DFT-PBE gives the (001) surface of B20 CoGe (P213) (9.3 Å film) a work function of 4.5 eV. revPBE gives the NaCl-type indium monotelluride(001) surface (9.4 Å film) a work function of 4.4 eV.